Calculated properties

compound & space group & method & remark & formation energy [eV per atom] \\
\hline
Ti3Rh & Cmcm & PET-OMat-S (machine-learned potential) & - & -0.44 \\
PdNiMgSrSi2 & P2_1/m & MS-PBEl & doubtful: it includes the strain energy of another functional's geometry & -0.53 \\
Sb3S2 & I4/mmm & r2SCAN+rVV10 & - & 0.16 \\
Hg4Pd4La3 & Immm & r2SCAN+D3(BJ)-ATM+SOC & doubtful: it includes the strain energy of another functional's geometry & -0.73 \\